Crystal; Space group; Case; experimental value; Theory; Remark; Result
SrCuCrS3; P2_1/m; -; -; r2SCAN and HSE06; -; highest polar longitudinal frequency 346 cm-1
MgCd4Te5; R3m; at a temperature of 300 K; -; r2SCAN+rVV10; -; "median free path (heat carriers) 130 nm; median speed (heat carriers) 1.6 km/s; median lifetime (heat carriers) 80 ps"
AuSO4; Pbca; -; -; r2SCAN+rVV10 and r2SCAN; -; "strongest infrared line 991 cm-1; strongest infrared line's intensity 1039 km/mol; total infrared intensity 4183 km/mol; highest polar longitudinal frequency 1330 cm-1"
La2CrO2Se2; P-1; at a temperature of 300 K; -; r2SCAN; -; "lattice thermal conductivity (a) 3.6 W/(m K); lattice thermal conductivity (b) 4.2 W/(m K); lattice thermal conductivity (c) 2.7 W/(m K)"
wurtzite-stannite Ag2ZnGeS4; -; -; -; r2SCAN; -; "strongest infrared line 350 cm-1; strongest infrared line's intensity 336 km/mol; total infrared intensity 1876 km/mol; highest polar longitudinal frequency 408 cm-1"
MoAl3; C2/m; -; -; r2SCAN with spin–orbit coupling; The undoped crystal's own electrons and holes change the coefficient by 10 μV/K or more up to 10²⁰ per cm³ at 300 K, up to 10²¹ at 600 K and up to 10²¹ at 900 K, and the second set's often at heavier doping and lower temperature too. Those values, of which some even have their sign reversed, hang on the overlap, and on giving electrons and holes the same relaxation time. HSE06 gives these bands a gap of 0.09 eV; "undoped Seebeck coefficient (best conducting, 300 K) -54 μV/K; undoped Seebeck coefficient (best conducting, 600 K) -69 μV/K; undoped Seebeck coefficient (best conducting, 900 K) -98 μV/K; undoped Seebeck coefficient (second, 300 K) -40 μV/K; undoped Seebeck coefficient (second, 600 K) -83 μV/K; undoped Seebeck coefficient (second, 900 K) -118 μV/K"
In2S3; R-3c; -; -; r2SCAN; -; "rms displacement at 298 K (In, c) 0.109 Å; rms displacement at 298 K (In, perpendicular to c) 0.097 Å; rms displacement at 298 K (S, c) 0.101 Å; rms displacement at 298 K (S, perpendicular to c) 0.092 Å"
VCoSi; F-43m; -; -; r2SCAN; -; "mean on site force constant (V) 239 N/m; mean on site force constant (Co) 262 N/m; mean on site force constant (Si) 206 N/m"
ordered inverse spinel Mg2TiO4; -; -; Mg2TiO4 (Fd-3m): static permittivity = 14 (ceramic); r2SCAN; -; static permittivity 14.9
Ag2Bi2O2SeS; P4mm; -; -; HSE06; -; "electronic permittivity 9.55; refractive index 3.09; birefringence 0.154; reflectance below the gap 0.261; electronic polarisability 26.1 Å³ per formula unit"
rhombohedral CrBr3; -; -; -; r2SCAN+U+rVV10; -; nearest neighbours (Cr–Br) 2.51 Å
beta-NaAlO2; -; -; -; r2SCAN; -; "strongest infrared line 793 cm-1; strongest infrared line's intensity 376 km/mol; total infrared intensity 1969 km/mol; highest polar longitudinal frequency 922 cm-1"
TbAsSe; Pnma; -; -; r2SCAN; -; "mean phonon frequency (Tb) 110 cm-1; mean phonon frequency (As) 144 cm-1; mean phonon frequency (Se) 154 cm-1"
Cu2InAlTe4; I-4; -; -; r2SCAN and r2SCAN+rVV10; signs depend on the cell's orientation; "electrons' part of the Pockels coefficient (r63) -3.76 pm/V; electrons' part of the Pockels coefficient (r41) -3.86 pm/V; electrons' part of the Pockels coefficient (r13) 0.77 pm/V; electrons' part of the Pockels coefficient (r51) 0.79 pm/V"
LaS2; Pnma; at a temperature of 300 K; -; r2SCAN; -; "lattice thermal conductivity 2.8 W/(m K); isotopically pure lattice thermal conductivity 2.9 W/(m K); lattice thermal conductivity in 100 nm grains 2.1 W/(m K); lattice thermal diffusivity 1.7 mm²/s; isochoric heat capacity 1.64 MJ/(m³ K); heat capacity weighted anharmonic linewidth percent of frequency 1.7"
BaNi2S4; P21/m; -; -; r2SCAN with spin–orbit coupling; The undoped crystal's own electrons and holes change the coefficient by 10 μV/K or more up to 10¹⁸ per cm³ at 600 K and up to 10²⁰ at 900 K, and the second set's often at heavier doping and lower temperature too. Those values, of which some even have their sign reversed, hang on the gap, and on giving electrons and holes the same relaxation time. r2SCAN usually makes a gap too narrow. HSE06 gives these bands a gap of 1.95 eV; "undoped Seebeck coefficient (best conducting, 600 K) -526 μV/K; undoped Seebeck coefficient (best conducting, 900 K) -415 μV/K; undoped Seebeck coefficient (second, 600 K) -453 μV/K; undoped Seebeck coefficient (second, 900 K) -376 μV/K; undoped Seebeck coefficient (third, 600 K) 106 μV/K; undoped Seebeck coefficient (third, 900 K) -15 μV/K"
SrMoF7; P2_1; -; -; r2SCAN+U; -; "energy above hull 0.0 meV/atom; density 4.52 g/cm³"
In2GeS4; C2/m; -; -; r2SCAN with spin–orbit coupling; The undoped crystal's own electrons and holes change the coefficient by 10 μV/K or more up to 10¹⁹ per cm³ at 900 K, and the second set's often at heavier doping and lower temperature too. Those values hang on the gap, and on giving electrons and holes the same relaxation time. r2SCAN usually makes a gap too narrow. HSE06 gives these bands a gap of 1.15 eV; "undoped Seebeck coefficient (600 K) -106 μV/K; undoped Seebeck coefficient (900 K) -68 μV/K"
C16H14CdN6S4; P-1; n-type conduction; -; r2SCAN with spin–orbit coupling; The electrons are so heavy that they may hop rather than move in bands, which the calculation assumes; "highest power factor over relaxation time (300 K) 3.2 ×10¹⁰ W/(m K² s); highest power factor over relaxation time (600 K) 2.0 ×10¹⁰ W/(m K² s); highest power factor over relaxation time (900 K) 1.5 ×10¹⁰ W/(m K² s)"
Sr2GeTe4; P2_1/m; -; -; r2SCAN+rVV10; "has imaginary modes; without LO-TO splitting"; top optical phonon 239 cm-1
Na2[B(OH)4]Cl; P4/nmm; n-type conduction; -; r2SCAN with spin–orbit coupling; -; "Seebeck coefficient at 300 K (doping 1e+18 per cm³) -403 μV/K; Seebeck coefficient at 300 K (doping 1e+19 per cm³) -212 μV/K; Seebeck coefficient at 300 K (doping 1e+20 per cm³) -68 μV/K"
ZnSnF4; P-1; holes in the valence band; -; r2SCAN with spin–orbit coupling; -; "Seebeck coefficient at 900 K (doping 1e+18 per cm³) 731 μV/K; Seebeck coefficient at 900 K (doping 1e+19 per cm³) 532 μV/K; Seebeck coefficient at 900 K (doping 1e+20 per cm³) 335 μV/K; Seebeck coefficient at 900 K (doping 1e+21 per cm³) 143 μV/K"
AgIn3Se5; P1; -; -; r2SCAN; -; "refractive indices for light polarised (at θ = 13° from z and φ = 134° from x) 2.706; refractive indices for light polarised (at θ = 82° from z and φ = 5° from x) 2.748; refractive indices for light polarised (at θ = 80° from z and φ = −87° from x) 2.776"
La3GaO6; Cmc2_1; -; -; r2SCAN; signs depend on the cell's orientation; "Pockels coefficient (r51) -1.75 pm/V; Pockels coefficient (r13) -1.63 pm/V; Pockels coefficient (r23) -1.60 pm/V; Pockels coefficient (r33) 1.54 pm/V; Pockels coefficient (r42) -0.84 pm/V"
Ca3Zn2P4; C2/m; -; -; r2SCAN; -; "rms displacement along one axis at 0 K (Ca) 0.052 Å; rms displacement along one axis at 0 K (Zn) 0.046 Å; rms displacement along one axis at 0 K (P) 0.052 Å"
MgV2O6; C2/c; holes in the valence band; -; r2SCAN with spin–orbit coupling; -; "Seebeck coefficient at 600 K (doping 1e+18 per cm³) 762 μV/K; Seebeck coefficient at 600 K (doping 1e+19 per cm³) 563 μV/K; Seebeck coefficient at 600 K (doping 1e+20 per cm³) 366 μV/K; Seebeck coefficient at 600 K (doping 1e+21 per cm³) 178 μV/K"
HoVO4; I4_1/amd; at a temperature of 300 K; -; r2SCAN; -; "lattice thermal conductivity within one 100 nm grain (a) 5.0 W/(m K); lattice thermal conductivity within one 100 nm grain (b) 5.0 W/(m K); lattice thermal conductivity within one 100 nm grain (c) 6.6 W/(m K)"
CaIn2SnTe4; P2/m; -; -; r2SCAN+rVV10; -; "highest phonon frequency 190 cm-1; mean phonon frequency 88 cm-1; Debye temperature of the mean phonon frequency 169 K; widest phonon gap 31 cm-1; zero point energy 16.4 meV/atom; isochoric specific heat at 298 K 0.218 J/(g K)"
SrSO3; P21/m; -; -; r2SCAN; -; static permittivity 8.5
NiGeS; Pca2_1; -; -; r2SCAN; -; "largest shear thickness coupling k2 0.2 %; largest clamped film e31f 0.41 C/m²; largest harvesting figure 0.52 GPa"
GaAlTe2; P-6m2; -; -; r2SCAN+rVV10; -; "energy above hull 14 meV/atom; cohesive energy 3.37 eV/atom; density 4.74 g/cm³; formation energy with spin-orbit coupling -0.417 eV/atom"
Ag2ZnSiO4; I-4; -; -; r2SCAN; -; static permittivity 10.4